Computed values

1. Ca2Pd2Sn3Pb intermetallic in Cm, monoclinic: r2SCAN meta-GGA avg. NN distance at the Pb site (7 neighbors) 3.098 Å